LAK on r2SCAN geometries gives β-Ga2O3 (C2/m) with Mo on 1.67% of the Ga sites (6.3×10²⁰ cm⁻³) (periodic array of neutral dopants, site beside 6 O, at the undoped r2SCAN lattice, no spin-orbit coupling) (remark: not checked against measurements) a mean energy of the minority-spin Mo d level in the conduction band (above the valence band edge) of 5.74 eV, a bottom of the minority-spin Mo d level in the conduction band (above the valence band edge) of 5.41 eV, a top of the minority-spin Mo d level in the conduction band (above the valence band edge) of 5.98 eV, an occupied fraction of the Mo d-derived minority-spin level inside the conduction band of 0.0 % and a share on Mo of the minority-spin Mo d level in the conduction band of 61 %.
r²SCAN predicts that β-Ga₂O₃ (C2/m) with substitutional Mo_Ga at a concentration of 1.6×10²¹ cm⁻³ (4.17% of Ga sites) (ordered neutral dopants, site CN = 6 (O neighbors), undoped-host lattice (r2SCAN), w/o SOC) (remark: not checked against measurements) has a mean energy of the minority-spin Mo d level in the conduction band (above the valence band edge) of 5.54 eV, a bottom of the minority-spin Mo d level in the conduction band (above the valence band edge) of 5.21 eV, a top of the minority-spin Mo d level in the conduction band (above the valence band edge) of 5.85 eV, an occupied fraction of the Mo d-derived minority-spin level inside the conduction band of 0.0 % and a share on Mo of the minority-spin Mo d level in the conduction band of 70 %.